Calculated properties

[DFT (PBEsol)] wurtzite AlN with 8.33% Ca and 8.33% Zr on the cation sublattice, stress-free, one Al40Ca4Zr4N48 SQS, homogeneous ferroelectric reversal along the path through the layered-hexagonal nonpolar reference (remark: the same calculation in r2SCAN+rVV10 missed its lab check; real films switch at far lower fields): intrinsic coercive field from the path's steepest slope (forward) = 20.0 MV/cm, intrinsic coercive field from the path's steepest slope (backward) = 18.3 MV/cm
[CCSD(T)//ωB97X-D3(BJ)] electron ionization of gaseous CrO(OH) with neutral loss of CrO to leave OH⁺ and 2 free electrons (remark: not checked against measurements; some of this molecule's thresholds have a large triples correction): thermochemical threshold energy at 0 K = 17.75 eV
[HSE06//r2SCAN+rVV10] initially bare wurtzite ZnO(10-10) slab with 8.9 adsorbed HCl per nm², reaction HCl(g) → HCl(surface, split or whole), surface unit cell of 1.34 nm² (remark: not checked against measurements; a rebuilt layer, which a real surface needn't reach): mean reaction energy (from zero up to this coverage) = -1.61 eV, mean reaction energy (from 6.0 per nm² up to this coverage) = -1.29 eV
[LAK] L12 HfRh3, after r2SCAN structural relaxation: product ρλ of resistivity and mean free path (constant mean free path) = 7.52 ×10⁻¹⁶ Ω m²